r2SCAN+rVV10 with HSE06 band edges predicts that a PtSeS/PtS2 heterobilayer has an electron barrier from the lower sheet into the upper of -0.326 eV. r2SCAN+rVV10 with HSE06 band edges gives a ZrNCl/GeI2 heterobilayer an electron barrier from the lower sheet into the upper of -0.950 eV.